According to PBEsol ΔSCF on r2SCAN+rVV10 geometries, a surface Ru atom (bonded to 6 Al and 4 Ru, and to Ti of the adsorbate; 0.1 Å below the adsorbate-free surface's top heavy atom) beside intact adsorbed TiF4 on pristine RuAl (110) facet (surface coverage 1.00 nm⁻²) (remark: its lab check passed, but had no case like this) has a Ru 3d5/2 binding energy shift relative to the substrate peak of 0.16 eV.